Formula & Symmetry & System & Functional & Remark & Substitution energy E_sub [eV] \\
\hline
karrooite (MgTi₂O₅) & Cmcm & Si incorporated on the O sublattice (SiO) (next to 2 Mg and 2 Ti), 1/30 substitution & optB88-vdW & doubtful: it includes the strain energy of another functional's geometry & 10.65 \\
Co2ZrSi2 & I4/mmm & Mo substituting for Co, 1 in 10 & DFT-LDA & doubtful: it includes the strain energy of another functional's geometry & 2.19 \\
IrN₂ & P2₁/c & Hf incorporated on the Ir sublattice (HfIr), 1/16 substitution & vdW-DF & doubtful: it includes the strain energy of another functional's geometry & -2.92 \\
Ga₅AlAs₃Sb₃ & Cm & Se incorporated on the As sublattice (SeAs) (site 3 of 3), 1/9 substitution & SevenNet-0 (machine-learned potential) & - & -0.38 \\
Pd₃Cu₄ & R3̄ & Zn incorporated on the Cu sublattice (ZnCu) (next to 8 Cu), 1/16 substitution & r²SCAN & - & -0.67 \\
PtBi2Se & R-3m & Cl substituting for Se, 1 in 7 & vdW-DF3-opt2 & doubtful & -0.97 \\
beta-HgS & F-43m & Co substituting for Hg, 1 in 16 & PET-OMat-S+D3(BJ) (machine-learned potential) & - & 0.09 \\
TiPdTe₄ & P3̄m1 & Sn incorporated on the Ti sublattice (SnTi), 1/4 substitution & SCAN+rVV10 & - & 1.84 \\
GaAl4NAs4 & Cm & Te substituting for As (site 1 of 4), 1 in 20 & PET-MAD-S 1.6 (machine-learned potential) & - & 0.31 \\
Cu2Al3 & P-3m1 & Rh substituting for Cu, 1 in 18 & r²SCAN & - & -2.70 \\
Mo₂Se₃Te & P3m1 & Fe incorporated on the Mo sublattice (FeMo) (next to 3 Se and 3 Te), 1/8 substitution & rev-vdW-DF2 & - & 1.76 \\
In₃Te₄ & R3̄m & Sb incorporated on the In sublattice (SbIn) (site 1 of 2), 1/12 substitution & r2SCAN+rVV10 & - & 0.90 \\